According to HSE, V substituting for Cd (site 3 of 3) in MgCd7Te8 [I-42m] (1 in 14) (remark: doubtful: it includes the strain energy of another functional's geometry) has an energy of substitution of 0.1 eV.
According to r²SCAN, a substitutional Au impurity at the Cu site in CuIn₅ [I4/mcm, no. 140] (1 out of 4) has an energy of substitution of -0.6 eV.
According to MACE-MPA-0 (machine-learned potential), a substitutional Sn impurity at the Ge site (3-fold site) in Ca₃Pt₂Rh₂Ge₄ [C2/m, no. 12] (1 out of 12) has an energy of substitution of 0.4 eV.
According to r2SCAN+rVV10, Zn substituting for V in tetragonal LaVO4 [I41/amd] (1 in 6) has an energy of substitution of 11.3 eV.
According to r2SCAN+SOC, a substitutional Se impurity at the P site in BaScP₂O₈ [P3̄m1, no. 164] (1 out of 6) (remark: doubtful: it includes the strain energy of another functional's geometry) has an energy of substitution of 4.8 eV.
According to PET-OMAD-S (machine-learned potential), a substitutional Al impurity at the Ga site in Zr₄GaSb [P4/mcc, no. 124] (1 out of 4) has an energy of substitution of 0.6 eV.
At the optB86b-vdW level, Te substituting for Cl in K2MgCl2I2 [I4/mmm] (1 in 10) (remark: doubtful: it includes the strain energy of another functional's geometry) shows an energy of substitution of 3.7 eV.
At the PET-MAD-S 1.6 (machine-learned potential) level, Al substituting for Sn in Au8Sn [I4/mmm] (1 in 8) shows an energy of substitution of -0.8 eV.